Within DFT-PBEsol, wurtzite GaN with In on 8.33% of the cation sites ((0001) film at +1% biaxial strain, one quasi-random Ga44In4N48 cell) (remark: not checked against measurements) is found to have a squared thickness-mode coupling factor k_t² of 2.3 %.
wurtzite AlN co-doped with B (4.17% of cation sites) and Gd (4.17% of cation sites) (zero external stress, random alloy modelled by one Al44B2Gd2N48 SQS) was studied in r²SCAN+rVV10 (remark: this method missed its lab check), where its squared thickness-mode coupling factor k_t² equals 6.6 %.
Within DFT-PBEsol, w-GaN:In with In at 16.7% of cation sites ((0001) epitaxial film, -2% biaxial strain, alloy modeled by one Ga40In8N48 SQS) (remark: not checked against measurements) is found to have a squared thickness-mode coupling factor k_t² of 0.9 %.
w-Al0.83Sc0.17N:Lu with Lu at 12.5% of cation sites (zero external stress, random alloy modelled by one Al34Sc8Lu6N48 SQS) was studied in DFT-PBEsol (remark: the same calculation in r2SCAN+rVV10 missed its lab check), where its squared thickness-mode coupling factor k_t² equals 19.5 %.
Within r²SCAN+rVV10, wurtzite-type Al0.67Sc0.33N doped with hafnium on 2.08% of the cation sites and carbon on 2.08% of the anion sites (zero external stress, random alloy modelled by one Al31Sc16HfCN47 SQS) (remark: this method missed its lab check) is found to have a squared thickness-mode coupling factor k_t² of 23.9 %.
Within hybrid DFT (HSE06), vacancy-compensated Mg-doped wurtzite Al0.67Sc0.33N (Mg on 12.5% of cation sites, vacancies on 4.17% of N sites) (zero external stress, random alloy modelled by one Al26Sc16Mg6N46 SQS) (remark: the same calculation in r2SCAN+rVV10 missed its lab check) is found to have a squared thickness-mode coupling factor k_t² of 27.4 %.
Within hybrid DFT (HSE06), wurtzite AlN with Zn on 25% of the cation sites and Hf on 25% of the cation sites (stress-free, one quasi-random Al24Zn12Hf12N48 cell) (remark: the same calculation in r2SCAN+rVV10 missed its lab check) is found to have a squared thickness-mode coupling factor k_t² of 21.6 %.
wurtzite AlN with Cr on 16.7% of the cation sites (stress-free, one quasi-random Al40Cr8N48 cell) was studied in DFT (r2SCAN) (remark: the same calculation in r2SCAN+rVV10 missed its lab check; the gap is narrow, which makes responses unsure), where its squared thickness-mode coupling factor k_t² equals 6.9 %.
Within DFT (LDA), w-Al0.67Sc0.33N:Ga with Ga at 8.33% of cation sites ((0001) epitaxial film, -2% biaxial strain, alloy modeled by one Al28Sc16Ga4N48 SQS) (remark: the same calculation in r2SCAN+rVV10 missed its lab check) is found to have a squared thickness-mode coupling factor k_t² of 12.2 %.
wurtzite GaN with Si on 12.5% of the cation sites and compensating vacancies on 4.17% of the cation sites (stress-free, one quasi-random Ga40Si6N48 cell) was studied in DFT-PBEsol (remark: not checked against measurements), where its squared thickness-mode coupling factor k_t² equals 1.8 %.
Within r²SCAN+rVV10, w-Al0.75Sc0.25N:Ga with Ga at 8.33% of cation sites ((0001) epitaxial film, +1% biaxial strain, alloy modeled by one Al32Sc12Ga4N48 SQS) (remark: this method missed its lab check) is found to have a squared thickness-mode coupling factor k_t² of 18.6 %.